Q: What does LAK with a full core hole on r2SCAN geometries give for an O atom (neighbours Ga at 1.87 Å (which has 4 O), Ga at 1.88 Å (4 O), In at 2.13 Å (4 O)) in amorphous InGaZnO₄ quenched at 270 K/ps (pristine, quenched model 1, 1 eV broadening, energies calibrated against the measured ZnO peak) (remark: such values missed their lab check; a learned potential made the glass)?
A: The oxygen K-edge XAS onset (0.25 Mb cross-section threshold) is 532.50 eV, the E_centroid (O K-edge XAS, 528–548 eV) is 538.22 eV and the photon energy hν of the single maximum in the O K-edge photoabsorption cross-section is 535.3 eV.